Simulation summary

AlCl + OH dissociation channel of the isolated AlCl(OH) molecule by B2GP-PLYP-D3(BJ)//ωB97X-D3(BJ) (remark: not checked against measurements) -> bond dissociation energy (BDE) at 0 K 3.42 eV
free-standing Hf0.5Zr0.5O2 slab (parent phase: monoclinic P21/c, orientation: (100), cation layers: 6), Hf and Zr alternating plane by plane, 1 surface O swapped one-for-one for NH on each side of a cell of area 27 Å² by LDA on r²SCAN+rVV10 geometries (remark: not checked against measurements; sensitive to the arrangement of H) -> absolute vacuum-level difference between the two surfaces 0.02 eV
gas-phase reaction W(NtBu)2(NMe2)2 + SiH4 → W(NtBu)2H(NMe2) + SiH3(NMe2) by ωB97M-V//PBE0-D3(BJ) (remark: not checked against measurements) -> reaction enthalpy at 298 K 14.9 kJ mol⁻¹, ΔG_rxn at 298 K and 1 bar 5 kJ mol⁻¹, ΔG_rxn at 500 K and 1 bar -4 kJ mol⁻¹, ΔG_rxn at 700 K and 1 bar -13 kJ mol⁻¹
ZrO2 in the polar orthorhombic Pca2_1 phase, film orientation (101), biaxial strain ε = +2% by r²SCAN+rVV10 -> effective coordination number around Zr 6.7, average bond length of Zr 2.156 angstrom, effective coordination number around O 3.4, average bond length of O 2.156 angstrom